Computed values

Calculations on the (001) surface of Cd2CuP2O8 in P-1 (13.0 Å film) with r²SCAN yield a conduction band minimum below the vacuum level of 4.92 eV.
Calculations on the (11-20) Pd<sub>2</sub>TeSe<sub>6</sub> surface in P-31m, trigonal (13.4 Å thick) with r²SCAN yield a conduction band minimum below the vacuum level of 5.00 eV.
Calculations on the (110) rutile magnesium fluoride surface in P4<sub>2</sub>/mnm, tetragonal (9.8 Å thick) with AM05 yield a conduction band minimum below the vacuum level of 2.68 eV.
Calculations on the (11-20) surface of β-SrCN2 in R-3m (3.9 Å film) with SG4 yield a conduction band minimum below the vacuum level of 1.56 eV.